{"compound": "gaseous ZrF2(NMe2)", "system": "name: (dimethylamido)difluorozirconium", "method": "ωB97X-D3(BJ)", "vibrational zero-point energy [eV]": 2.332}
{"compound": "H/Si0.5Ge0.5(100)-(2×1) with two H per dimer, one on each atom", "system": "O atom (bonded to 2 Si of the surface) of reacted MoO2Cl2 (split into Cl2HMoO (with H from the slab, on Ge) and O (on Si)), at a coverage of 0.82/nm²", "method": "HSE06 ΔSCF on r2SCAN+rVV10 geometries", "remark": "its lab check passed, but had no case like this; one random arrangement of the alloy; other products may be lower", "O 1s core ionization energy (relative to the vacuum level of the surface with no adsorbate, calibrated using one experimental peak) [eV]": 535.65}
{"compound": "the Σ41 (910)[001] symmetric tilt grain boundary in fcc Cu", "method": "DFT (PBEsol)", "remark": "the same calculation in r2SCAN missed its lab check; may depend on the cell's size", "GB energy [J/m²]": 0.793}
{"compound": "the gas-phase dissociation GeHEt → GeEt + H", "method": "CCSD(T)//ωB97X-D3(BJ)", "remark": "not checked against measurements", "0 K bond dissociation energy [eV]": 2.93}
{"compound": "non-crystalline Si3N4 with 4.3 surface NH2 and 4.3 surface NH per square nanometer", "system": "(cyclopentadienyl)tris(dimethylamido)hafnium adsorbed on a full inhibitor layer of pivalic acid (bound by tBuCOOH + NH2* → C5H9O2* + NH3; 3.4 per nm²), less one molecule per cell,, at a gas pressure of 10 Pa, in a 1.16 nm² simulation cell", "method": "transition-state theory on rev-vdW-DF2//r2SCAN+rVV10", "remark": "not checked against measurements; one patch of a glass that a learned potential made; the slab has a lower form; with estimated vibrations", "log₁₀ of the equilibrium fractional surface coverage of the undissociated molecule at 250 °C, reactions excluded": -8.8}
{"compound": "4H-SiC (P63mc) doped with indium to 1.3×10²¹ cm⁻³ (2.78% of the carbon sites)", "system": "periodic supercell, dopant charge state q = 0, h site next to 4 Si, undoped r2SCAN cell parameters, site point group 3m, SOC not included", "method": "DFT (r2SCAN)", "remark": "not checked against measurements; another form is close in energy, and other methods may prefer it", "VBM energy of the doped crystal relative to the pristine VBM, after alignment at the host cores [eV]": -0.180, "retained spectral weight at the valence band maximum (VBM) [%]": 80, "VBM weight on In [%]": 0.7, "difference in valence band edge energy between spin channels (minority minus majority) [eV]": 0.008, "energy shift of the bottom of the conduction band on doping, with the cores of the host atoms lined up [eV]": 0.007, "unfolded spectral weight of the conduction band minimum [%]": 87}
{"compound": "rutile TiO2 with 2 Al for Ti and 1 O vacancy in 16 formula units", "system": "lowest arrangement found, (101) film clamped to the lattice of SnO2, space group P1", "method": "r2SCAN+rVV10", "remark": "not checked against measurements; the rutile cell can't hold a distortion that may lower it; for one orientation of the dopants", "average Al–ligand bond length [Å]": 1.926, "smallest nearest-neighbor distance around Al [Å]": 1.849, "effective co-ordination number of aluminum": 5.8, "maximum displacement d_max of Al from its ideal site [Å]": 0.11, "average Ti–ligand bond length [Å]": 1.935, "smallest nearest-neighbor distance around Ti [Å]": 1.725}
{"compound": "C9H6NO⁻ dissolved in water", "system": "singlet; ligand, in any protonation state: 8-hydroxyquinolinate", "method": "B3LYP-D4/C-PCM with 12 explicit outer waters", "average number of hydrogen bonds donated to outer-sphere water molecules": 0.0, "average number of H-bonds accepted from outer-shell waters": 4}